Calculated properties

Within PBEsol, BiGaO3 in Cm, no. 8 is found to have a direction-averaged hole mass mh (harmonic mean) of 0.869 m_0.
Zr3Pt4P4 in I-42m, no. 121 was studied in PBEsol (remark: without LO-TO splitting), where its highest phonon wavenumber at q = 0 (without LO–TO splitting) equals 326 cm⁻¹.